Calculated properties

the reaction SiH2OH* → SiH2* + OH* on Ru(0001) by harmonic transition-state theory on optB88-vdW//rev-vdW-DF2 (remark: the same calculation in rev-vdW-DF2 missed its lab check on barriers; a bond is so stretched that an adsorbate may be little more than its pieces; the barrier may be far too high, as the path may not begin at the reactant's lowest pose) => base-10 logarithm of the forward reaction rate constant in s⁻¹ at 200 °C 0.5, base-10 logarithm of the forward reaction rate constant in s⁻¹ at 300 °C 2.5, base-10 logarithm of the forward reaction rate constant in s⁻¹ at 400 °C 3.9
the reaction CH2C(O)O* → CHC(O)O* + H* on Mo(321) by harmonic transition-state theory on optB88-vdW//rev-vdW-DF2 (remark: the same calculation in rev-vdW-DF2 missed its lab check on barriers) => base-10 logarithm of the forward reaction rate constant in s⁻¹ at 200 °C 7.9, base-10 logarithm of the forward reaction rate constant in s⁻¹ at 300 °C 8.8, base-10 logarithm of the forward reaction rate constant in s⁻¹ at 400 °C 9.5, log10 of the reverse rate constant in s⁻¹ at 300 °C, per site at unit coverages 4.0